First-principles data

Within PET-OMAD-S (machine-learned potential), LiAsSe2 [R3m, No. 160] is found to have a ΔHf of -0.52 eV/atom. Within SCAN, AgPdAu6 intermetallic [I4/mmm, No. 139] (remark: doubtful: it includes the strain energy of another functional's geometry) is found to have a ΔHf of -0.06 eV/atom. Ag3AlGa2S6 (silver aluminum gallium sulfide) [P31m, No. 157] was studied in PBEsol, where its ΔHf equals -0.53 eV/atom. Within HSE06+D3(BJ), TaV3S4Se4 [P3m1] (remark: doubtful) is found to have a ΔHf of -0.98 eV/atom. FeIr3 [I4/mmm] was studied in OFR2 (remark: doubtful: it includes the strain energy of another functional's geometry), where its ΔHf equals -0.05 eV/atom. Mg2InN (magnesium indium nitride) [R-3m, No. 166] was studied in LDA (remark: doubtful: it includes the strain energy of another functional's geometry), where its ΔHf equals -0.64 eV/atom. In the lab, Sb2O4 (phase not stated) shows a formation enthalpy of -907.5 kJ/mol (298 K). antimony dioxide [C2/m, No. 12] was studied in BEEF-vdW, where its ΔHf equals -0.96 eV/atom. Na2LaO6I [R-3] was studied in r2SCAN, where its ΔHf equals -1.81 eV/atom. BaCaCdSe3 [Cmcm] was studied in LDA (remark: doubtful: it includes the strain energy of another functional's geometry), where its ΔHf equals -1.54 eV/atom. NaS3 [Imm2] was studied in HSE06, where its ΔHf equals -0.41 eV/atom. CaZn2GaAl intermetallic [I-4m2, No. 119] was studied in r2SCAN, where its ΔHf equals -0.36 eV/atom. CdPb3Se3Te [R3m, No. 160] was studied in LDA, where its ΔHf equals -0.35 eV/atom. Pb5C4Ge [I-4m2, No. 119] was studied in r2SCAN+rVV10 (remark: doubtful: it includes the strain energy of another functional's geometry), where its ΔHf equals 1.23 eV/atom. SrCd2Sn2 intermetallic [I4/mmm, No. 139] was studied in PBEsol+D3 (remark: doubtful: it includes the strain energy of another functional's geometry), where its ΔHf equals -0.35 eV/atom. Cd4Hg2S4TeSe [P1] was studied in r2SCAN, where its ΔHf equals -0.57 eV/atom. Within PET-OMAD-S (machine-learned potential), Ba10SbP7 [C2, No. 5] is found to have a ΔHf of -1.02 eV/atom. LaPtNAs [P4/nmm, No. 129] was studied in r2SCAN, where its ΔHf equals -0.89 eV/atom. Within HSE06, LaNi3Rh2 intermetallic [Cmmm, No. 65] is found to have a ΔHf of -0.31 eV/atom. Within LDA, LaCo2SiAs [I4mm] (remark: doubtful: it includes the strain energy of another functional's geometry) is found to have a ΔHf of -0.81 eV/atom. Within HSE06, NbIr4 intermetallic [I4/m, No. 87] is found to have a ΔHf of -0.43 eV/atom. Within SCAN+rVV10, scandium sesquitelluride [R-3c, No. 167] (remark: doubtful: it includes the strain energy of another functional's geometry) is found to have a ΔHf of -1.33 eV/atom. Within PET-MAD-S 1.6 (machine-learned potential), Na2CdThTe4 [P2/m] is found to have a ΔHf of -1.13 eV/atom. Within r2SCAN+SOC, In2Ga3AsBi4 [R3m] is found to have a ΔHf of -0.04 eV/atom. IrNiCuAl3 intermetallic [P4mm, No. 99] was studied in r2SCAN+rVV10, where its ΔHf equals -0.64 eV/atom. Within PBEsol, TiSn intermetallic [P6_3/mmc, No. 194] is found to have a ΔHf of -0.15 eV/atom. Cs3Li2Br5 [Imm2] was studied in AM05, where its ΔHf equals -1.87 eV/atom. Within PBEsol, Ta3W6NbNi2 intermetallic [Immm, No. 71] is found to have a ΔHf of 0.06 eV/atom. Hg3SSe2 [Cmc2_1, No. 36] was studied in PET-OMat-S+D3(BJ) (machine-learned potential), where its ΔHf equals -0.16 eV/atom. Within LDA, In4P2AsSb [P3m1, No. 156] is found to have a ΔHf of -0.14 eV/atom. Lu2In intermetallic [P6_3/mmc, No. 194] was studied in r2SCAN+SOC, where its ΔHf equals -0.43 eV/atom. Within SOGGA, Mg3Zn2Se5 (magnesium zinc selenide) [R-3m, No. 166] is found to have a ΔHf of -0.87 eV/atom. HfTaAsP [P-6m2, No. 187] was studied in MACE-MPA-0 (machine-learned potential), where its ΔHf equals -0.86 eV/atom.